Calculated properties

Trimethylaluminium adsorbed on a full inhibitor layer of (dimethylamino)trimethylsilane (bound by SiMe3(NMe2) + H* → SiC3H9* + C2H7N; 2.8 per nm²), less one molecule per cell, on amorphous SiO$_2$ film surface with an areal OH density of 4.1/nm² (supercell area of 1.45 nm²) was studied in transition-state theory on ωB97M-V//r²SCAN+rVV10 (remark: not checked against measurements; one patch of a glass that a learned potential made; the slab has a lower form; with estimated vibrations), where its activation energy for molecular desorption from the Arrhenius equation at 250 °C equals 0.92 eV, its log10 of the first-order rate constant for molecular desorption in s⁻¹ at 150 °C equals 8.2, its log10 of the first-order rate constant for molecular desorption in s⁻¹ at 250 °C equals 10.3 and its log10 of the first-order rate constant for molecular desorption in s⁻¹ at 350 °C equals 11.7. Within transition-state theory on rev-vdW-DF2//r²SCAN+rVV10, bis(ethylcyclopentadienyl)ruthenium adsorbed on a full inhibitor layer of butylamine (bound by BuNH2 → C4H11N*; 1.7 per nm²), less one molecule per cell, on NH$_2$/NH-terminated amorphous Si$_3$N$_4$ (4.3 NH$_2$/nm², 4.3 NH/nm²) (supercell area of 1.16 nm²) (remark: not checked against measurements; one patch of a glass that a learned potential made; the slab has a lower form; with estimated vibrations) is found to have an activation energy for molecular desorption from the Arrhenius equation at 250 °C of 0.82 eV, a log10 of the first-order rate constant for molecular desorption in s⁻¹ at 150 °C of 8.4, a log10 of the first-order rate constant for molecular desorption in s⁻¹ at 250 °C of 10.3 and a log10 of the first-order rate constant for molecular desorption in s⁻¹ at 350 °C of 11.6. H2O adsorbed on a full inhibitor layer of (dimethylamino)trimethylsilane (bound by SiMe3(NMe2) + H* → SiC3H9* + C2H7N; 2.7 per nm²) on amorphous Al$_2$O$_3$ film surface with an areal OH density of 7.2/nm² (supercell area of 1.11 nm²) was studied in transition-state theory on r²SCAN+rVV10 (remark: this method missed its lab check on layers' densities and losses; one patch of a glass that a learned potential made; the slab has a lower form), where its activation energy for molecular desorption from the Arrhenius equation at 250 °C equals 0.80 eV, its log10 of the prefactor of molecular desorption in s⁻¹ at 250 °C equals 16.7, its log10 of the first-order rate constant for molecular desorption in s⁻¹ at 150 °C equals 7.1, its log10 of the first-order rate constant for molecular desorption in s⁻¹ at 250 °C equals 9.0, its log10 of the first-order rate constant for molecular desorption in s⁻¹ at 350 °C equals 10.2 and its log10 of the first-order rate constant for molecular desorption in s⁻¹ at 450 °C equals 11.0. Within transition-state theory on r²SCAN+rVV10, bis(ethylbenzene)molybdenum adsorbed on a full inhibitor layer of (dimethylamino)trimethylsilane (bound by SiMe3(NMe2) → SiC5H14N* + ½ H2; 2.0 per nm²) on bare W(110) (1.48 nm² cell) (remark: not checked against measurements; a structure isn't fully relaxed; with estimated vibrations) is found to have an activation energy for molecular desorption from the Arrhenius equation at 250 °C of 0.66 eV, a log10 of the prefactor of molecular desorption in s⁻¹ at 250 °C of 18.4, a log10 of the first-order rate constant for molecular desorption in s⁻¹ at 150 °C of 10.6, a log10 of the first-order rate constant for molecular desorption in s⁻¹ at 250 °C of 12.1 and a log10 of the first-order rate constant for molecular desorption in s⁻¹ at 350 °C of 13.1. MoOCl4 adsorbed on a full inhibitor layer of aniline (bound by aniline → C6H6N* + ½ H2; 4.5 per nm²) on TiN (100), bare (supercell area of 1.78 nm²) was studied in transition-state theory on rev-vdW-DF2//r²SCAN+rVV10 (remark: not checked against measurements; its electronic state is in doubt; the adsorbed precursor is ionized, so this holds only at about one per cell; with estimated vibrations), where its activation energy for molecular desorption from the Arrhenius equation at 400 °C equals 0.98 eV, its log10 of the first-order rate constant for molecular desorption in s⁻¹ at 250 °C equals 7.1, its log10 of the first-order rate constant for molecular desorption in s⁻¹ at 400 °C equals 9.2 and its log10 of the first-order rate constant for molecular desorption in s⁻¹ at 550 °C equals 10.6.